First-principles data

When SnCdSi₂O₇ [No. 5] is calculated with GGA-PBEsol, the calculated width of the largest electronic gap close to E_F is 2.742 eV and the calculated energy of the lowest unoccupied state relative to the highest occupied state is 2.742 eV.
When the neutral As vacancy (V_As) (site 5 of 5) in Ga₆PAs₅ [No. 156] (36-atom cell) is calculated with GGA-PBEsol (remark: doubtful), the net spin magnetic moment per cell is 0.247 μ_B and the maximum site-projected spin moment is 0.028 μ_B.
When the (100) surface of Cu2Sb-type MnAlGe [P4/nmm] (7.7 Å film) is calculated with DFT-LDA, the D(E) averaged from about 0.2 eV below to about 0.2 eV above E_F is 0.607 states/eV per atom, the spin polarization ratio near the Fermi energy is -10.14 % and the maximum site-projected spin moment is 3.075 μ_B.
When Nb₂CN [No. 187] is calculated with r2SCAN+D3(BJ)-ATM, the D(E) averaged from about 0.4 eV below to about 0.4 eV above E_F is 0.474 states/eV per atom.
We ran GGA-PBEsol on Pb substituting for Au in AuSbTe2 [R3m] (1 in 7) and found that its a-axis lattice constant is 4.164 angstrom, its unit-cell parameter c is 21.71 angstrom, its ⟨d⟩ from the doped site to its 6 NNs is 3.084 angstrom and its relative variation of the volume per atom is 2.676 %.
When a sheet of GeSb₂Te₄ [No. 160] (1 layer) is calculated with HSE06 hybrid DFT, the calculated band gap is 0.67 eV.
We ran GGA-PBE on a Sn-on-Al substitution (Sn_Al) (site 2 of 2) in Al₂GaInSb₄ [No. 1] (1 in 8) (remark: doubtful) and found that its substitution energy E_sub is 0.60 eV.
We ran GGA-PBEsol on a sheet of Al₄Te₂SeS and found that its a-axis lattice constant is 3.845 angstrom, its lattice parameter b is 6.658 angstrom and its out-of-plane distance between the outermost atoms is 5.081 angstrom.